At the r2SCAN meta-GGA level, PbZn2SnS4 in Pmmm shows a formation energy of -0.43 eV/atom.
According to HSE06 hybrid DFT, Rh₃BaGe₂ in P6/mmm, hexagonal (remark: doubtful: it includes the strain energy of another functional's geometry) has a formation energy of -0.87 eV/atom.
According to DFT-LDA, V₃S₂Se₄ in P3m1, trigonal (remark: doubtful: it includes the strain energy of another functional's geometry) has a formation energy of -0.80 eV/atom.
At the PET-OMat-S (machine-learned potential) level, Ti3Co4Pt in R-3m shows a formation energy of -0.46 eV/atom.
At the MACE-MPA-0 (machine-learned potential) level, AlCoGe in Imma, orthorhombic shows a formation energy of -0.27 eV/atom.
At the DFT-LDA level, ZnLi₂SiS₂Te₂ in C2, monoclinic (remark: doubtful: it includes the strain energy of another functional's geometry) shows a formation energy of -0.77 eV/atom.
According to DFT (PBEsol), BiAu₃ in I4/mmm, tetragonal has a formation energy of 0.07 eV/atom.
According to MS-B86bl, Nb₂Zr₃C₄ in C2/m, monoclinic (remark: doubtful: it includes the strain energy of another functional's geometry) has a formation energy of -0.82 eV/atom.